Simulation summary

r2SCAN+U predicts that MgMn2Sb4O12 (P1, triclinic) has a hydrostatic pressure coefficient of the energy gap of -13.7 meV/GPa, a calculated derivative of the band gap with respect to ln V of 1.23 eV, a calculated dE_g^dir/d ln V of 1.18 eV, a normalized volume derivative of the magnetic moment, (V/M)(dM/dV) of 0.03 and a bulk modulus under hydrostatic loading of 89.7 GPa.

r2SCAN+rVV10 gives CdC5ONH5Cl2 (C2/c) a hydrostatic pressure coefficient of the energy gap of -96.1 meV/GPa, a calculated derivative of the band gap with respect to ln V of 2.06 eV, a calculated dE_g^dir/d ln V of 1.94 eV and a bulk modulus under hydrostatic loading of 21.4 GPa.

r²SCAN gives KCoCrSe3 (P21/m, monoclinic) a hydrostatic pressure coefficient of the energy gap of -40.4 meV/GPa, a calculated derivative of the band gap with respect to ln V of 1.15 eV, a calculated dE_g^dir/d ln V of 1.29 eV, a normalized volume derivative of the magnetic moment, (V/M)(dM/dV) of 0.28 and a bulk modulus under hydrostatic loading of 28.4 GPa.

r²SCAN predicts that KLiZnP2O7 (Pmc21) has a hydrostatic pressure coefficient of the energy gap of 56.3 meV/GPa, a calculated derivative of the band gap with respect to ln V of -2.46 eV, a calculated dE_g^dir/d ln V of -3.03 eV and a bulk modulus under hydrostatic loading of 43.6 GPa.

r2SCAN+rVV10 gives C16H8S3 (Pmn21, orthorhombic) a hydrostatic pressure coefficient of the energy gap of -170 meV/GPa, a calculated derivative of the band gap with respect to ln V of 2.15 eV, a calculated dE_g^dir/d ln V of 0.12 eV and a bulk modulus under hydrostatic loading of 12.6 GPa.

r2SCAN+rVV10 gives Ca4Sb2S (I-42d, tetragonal) a hydrostatic pressure coefficient of the energy gap of -2.5 meV/GPa, a calculated derivative of the band gap with respect to ln V of 0.10 eV, a calculated dE_g^dir/d ln V of 0.10 eV and a bulk modulus under hydrostatic loading of 41.1 GPa.

r2SCAN+rVV10 gives WMo3Te2Se6 (P3m1, trigonal) a hydrostatic pressure coefficient of the energy gap of 19.7 meV/GPa, a calculated derivative of the band gap with respect to ln V of -0.74 eV, a calculated dE_g^dir/d ln V of -1.97 eV and a bulk modulus under hydrostatic loading of 37.8 GPa.

r2SCAN+U predicts that Sr3V(BO3)3 (R-3) has a hydrostatic pressure coefficient of the energy gap of -0.4 meV/GPa, a calculated derivative of the band gap with respect to ln V of 0.04 eV, a calculated dE_g^dir/d ln V of -0.04 eV, a normalized volume derivative of the magnetic moment, (V/M)(dM/dV) of 0.04 and a bulk modulus under hydrostatic loading of 97.0 GPa.